Simulation summary

Calculations on Sn$_\text{i}$ in thoreaulite (SnTa$_{2}$O$_{6}$) with r2SCAN with HSE06 band edges (remark: further charges may be stable) yield a zero-phonon line for electron capture in charge state +3 of 1.59 eV, a Franck-Condon shift d$_{FC}$ for capture of an electron by a center of charge +3 of 0.44 eV, a ⟨ħω⟩ (e⁻ capture, initial q = +3) of 61 meV, a lower limit of the Huang-Rhys parameter for electron capture at q = +3 of 7.2, a classical barrier height E$_{b}$ for radiationless electron capture at defect charge +3 of 0.75 eV and a vertical emission energy for radiative electron capture by the +3 state of 1.15 eV.